DFT results

1. A15 AuNb3, As-on-Nb substitution (As_Nb), 1 of 24 replaced: r2SCAN meta-GGA density of states within about 0.4 eV of the Fermi energy 1.007 states/eV per atom
2. Sc3Ir2Sn (P4/mmm), (110) surface, 8.8 Å film: r2SCAN meta-GGA calculated band gap 0.00 eV